Computed values

DFT-r2SCAN gives Ba<sub>2</sub>IrO<sub>6</sub> in No. 186 a nearest-neighbour Ir–O distance of 1.86 Å and a nearest-neighbour Ba–O distance of 2.82 Å.
DFT-r2SCAN predicts that SnGeF6 in Fm-3m has a nearest-neighbour Ge–F distance of 1.81 Å and a nearest-neighbour Sn–F distance of 2.38 Å.
DFT-r2SCAN gives La<sub>2</sub>SnO<sub>2</sub>S<sub>3</sub> in No. 62 a nearest-neighbour Sn–S distance of 2.36 Å and a nearest-neighbour La–O distance of 2.40 Å.
DFT-r2SCAN gives AgCuO<sub>2</sub> in No. 12 a nearest-neighbour Cu–O distance of 1.85 Å and a nearest-neighbour Ag–O distance of 2.15 Å.
r2SCAN+U predicts that Ag<sub>3</sub>CrF<sub>8</sub> in No. 21 has a nearest-neighbour Cr–F distance of 1.87 Å and a nearest-neighbour Ag–F distance of 2.10 Å.
DFT-r2SCAN gives PtSnSe in No. 29 a nearest-neighbour Pt–Se distance of 2.61 Å and a nearest-neighbour Pt–Sn distance of 2.64 Å.
DFT-r2SCAN gives Ca4SbPO in I4mm a nearest-neighbour Ca–O distance of 2.29 Å, a nearest-neighbour Ca–P distance of 2.89 Å and a nearest-neighbour Ca–Sb distance of 3.15 Å.
DFT-r2SCAN gives monoclinic IrHfSr2O6 in C2/m a nearest-neighbour Ir–O distance of 1.99 Å, a nearest-neighbour Hf–O distance of 2.05 Å and a nearest-neighbour Sr–O distance of 2.56 Å.
r2SCAN+U gives MgMn<sub>2</sub>SnO<sub>6</sub> in No. 146 a nearest-neighbour Mn–O distance of 1.93 Å, a nearest-neighbour Sn–O distance of 2.03 Å and a nearest-neighbour Mg–O distance of 2.07 Å.
r2SCAN+rVV10 gives ZnInAlTe<sub>4</sub> in No. 82 a nearest-neighbour Al–Te distance of 2.63 Å, a nearest-neighbour Zn–Te distance of 2.65 Å and a nearest-neighbour In–Te distance of 2.80 Å.
DFT-r2SCAN gives orthorhombic BaH<sub>2</sub> a nearest-neighbour Ba–H distance of 2.60 Å.
DFT-r2SCAN predicts that LuAuGe in No. 186 has a nearest-neighbour Au–Ge distance of 2.62 Å and a nearest-neighbour Lu–Au distance of 2.92 Å.
DFT-r2SCAN predicts that Na2CuP in Cmcm has a nearest-neighbour Cu–P distance of 2.22 Å and a nearest-neighbour Na–P distance of 2.94 Å.
DFT-r2SCAN gives RaF<sub>2</sub> in No. 225 a nearest-neighbour Ra–F distance of 2.77 Å.
r2SCAN+rVV10 predicts that 2H-NbSe<sub>2</sub> has a nearest-neighbour Nb–Se distance of 2.61 Å.
DFT-r2SCAN predicts that MgGeTeO<sub>6</sub> in No. 163 has a nearest-neighbour Ge–O distance of 1.90 Å, a nearest-neighbour Te–O distance of 1.93 Å and a nearest-neighbour Mg–O distance of 2.16 Å.
DFT-r2SCAN gives Rb<sub>3</sub>SnF<sub>7</sub> in No. 8 a nearest-neighbour Sn–F distance of 1.99 Å and a nearest-neighbour Rb–F distance of 2.68 Å.
r2SCAN+U gives NiGeTeO6 in P-31c a nearest-neighbour Ge–O distance of 1.89 Å, a nearest-neighbour Te–O distance of 1.93 Å and a nearest-neighbour Ni–O distance of 2.13 Å.
DFT-r2SCAN gives Zn<sub>2</sub>InPN<sub>4</sub> in No. 31 a nearest-neighbour P–N distance of 1.65 Å, a nearest-neighbour Zn–N distance of 2.02 Å and a nearest-neighbour In–N distance of 2.14 Å.
r2SCAN+rVV10 gives Cu<sub>3</sub>(SeO<sub>3</sub>)<sub>2</sub>Cl<sub>2</sub> in No. 12 a nearest-neighbour Se–O distance of 1.67 Å, a nearest-neighbour Cu–O distance of 1.91 Å and a nearest-neighbour Cu–Cl distance of 2.22 Å.
DFT-r2SCAN gives Ca2AgO3 in C2/m a nearest-neighbour Ag–O distance of 2.17 Å and a nearest-neighbour Ca–O distance of 2.28 Å.
r2SCAN+U gives TmCrO4 in I4122 a nearest-neighbour Cr–O distance of 1.69 Å and a nearest-neighbour Tm–O distance of 2.26 Å.
r2SCAN+U gives triclinic MnAgF6 in P-1 a nearest-neighbour Mn–F distance of 1.78 Å and a nearest-neighbour Ag–F distance of 2.11 Å.
DFT-r2SCAN gives Eu2Sn2O7 in Fd-3m a nearest-neighbour Sn–O distance of 2.06 Å and a nearest-neighbour Eu–O distance of 2.27 Å.